Q: What does r²SCAN give for Si_ad on Si-terminated C11b MoSi₂(101) (ideal cut, lowest-energy termination) (remark: not checked against measurements; this ideal face wouldn't be stable in equilibrium; may not be converged with the cell's size)?
A: The effective formation energy for the stoichiometric composition of the bulk at 300 °C, relative to that bulk is -0.56 eV.